Computed values

MACE-MPA-0 (machine-learned potential) gives InBNAs in P3m1, trigonal a volume per atom of 15.6 Å³/atom. PBEsol gives the Mn-Fe-Co-Ni compound MnFeCoNi in Pmm2, orthorhombic ((001) plane strained biaxially by -1.6%) a volume per atom of 10.1 Å³/atom. r2SCAN predicts that Pd8Ge3Si in Pmm2 (at 8 GPa) has a volume per atom of 14.2 Å³/atom. r2SCAN gives Ge2SiN4 in Pm, monoclinic a volume per atom of 11.6 Å³/atom.